Within PBEsol, wurtzite GaN co-doped with Li (8.33% of cation sites) and Si (16.7% of cation sites) (stress-free, one quasi-random Ga36Si8Li4N48 cell) (remark: not checked against measurements) is found to have a kt^2 of 1.7 %.